DFT results

cesium potassium arsenide Cs2KAs in P213 by PBE -> energy of formation -0.21 eV per atom
rubidium palladium chromium sulfide Rb2PdCr9S16 in P-1 by r²SCAN -> energy of formation -1.07 eV per atom
Pt3B2 in R32 by r²SCAN -> shear modulus 41 GPa, Young's modulus 115 GPa
calcium lutetium ruthenium oxide Ca2LuRuO6 in Pna21 by r²SCAN -> volume 12.5 Å³ per atom
Sc2CoC3 in Amm2 by r²SCAN -> shear modulus 114 GPa, Young's modulus 284 GPa
strontium neodymium iron oxide SrNdFeO4 in Cmcm by r²SCAN+U -> density 6.26 g/cm³, energy above competing phases 18 meV/atom
B2DyIO4 in P-1 by r²SCAN+rVV10 -> shear modulus 20 GPa, Young's modulus 49 GPa
tantalum molybdenum nitride TaMo2N2 in P63/mmc by r²SCAN -> net moment 0.00 μB per atom